[transition-state theory on HSE06-D3(BJ)//r²SCAN+rVV10] hydroxylated wz-ZnO(0001) at a bridging-OH density of 5.6 nm⁻², reaction O-H* + O-ZnCl* → (O)2Zn* + HCl (later ligand exchange; following O-H* + ZnCl2 → O-ZnCl* + HCl; the grafted Zn is bonded to one O and one OH of the surface), simulation cell of area 1.08 nm² (remark: r2SCAN+rVV10 missed its lab check on barriers; the polar slab has an unscreened field; the products lie above the transition state; the saddle may be that of another motion): log10 of the rate constant of crossing the barrier in s⁻¹ (100 °C) = -21.9, log10 of the rate constant of crossing the barrier in s⁻¹ (200 °C) = -14.3, log10 of the rate constant of crossing the barrier in s⁻¹ (300 °C) = -9.4, log10 of the rate constant of crossing the barrier in s⁻¹ (400 °C) = -5.9
[transition-state theory on rev-vdW-DF2//r²SCAN+rVV10] α-cristobalite SiO2(101) surface with 4.9 single silanol groups/nm², reaction O-Sn(NMe2)3* + H2S → O-Sn(NMe2)2(SH)* + HNMe2 (co-reactant's ligand exchange; following O-H* + Sn(NMe2)4 → O-Sn(NMe2)3* + HNMe2; the grafted Sn is bonded to one O of the surface), simulation cell of area 1.63 nm² (remark: r2SCAN+rVV10 missed its lab check on barriers): log10 of the rate constant of crossing the barrier in s⁻¹ (from an intermediate, 300 °C) = 10.9, log10 of the rate constant of crossing the barrier in s⁻¹ (from an intermediate, 400 °C) = 11.1
[transition-state theory on HSE06-D3(BJ)//r²SCAN+rVV10 with a ωB97M-V cluster correction] β-Si3N4(0001) functionalized with 6.0 NH2 and 6.0 NH per square nanometer, reaction N-H* + InCl3 → N-InCl2* + HCl (first ligand exchange), simulation cell of area 1.50 nm² (remark: r2SCAN+rVV10 missed its lab check on barriers; the products lie above the transition state): log10 of the rate constant of crossing the barrier in s⁻¹ (from the adsorbed state, 100 °C) = 0.6, log10 of the rate constant of crossing the barrier in s⁻¹ (from the adsorbed state, 200 °C) = 3.0, log10 of the rate constant of crossing the barrier in s⁻¹ (from the adsorbed state, 300 °C) = 4.6, log10 of the rate constant of crossing the barrier in s⁻¹ (from the adsorbed state, 400 °C) = 5.7
[transition-state theory on r²SCAN+rVV10] Si(100)-(2×1), with one F on each dimer atom, etch step (*O)(*Si)(*SiF)SiF + HF(g) → (*O)(*Si)SiF2 + *SiHF (HF breaking the Si-Si dimer bond; O inserted in one of its back bonds), 1.18 nm² cell (remark: this method missed its lab check on barriers): log10 of the rate constant of crossing the barrier in s⁻¹ (from the adsorbed state, 25 °C) = -13.9, log10 of the rate constant of crossing the barrier in s⁻¹ (from the adsorbed state, 250 °C) = -2.7, log10 of the rate constant of crossing the barrier in s⁻¹ (from the adsorbed state, 600 °C) = 3.2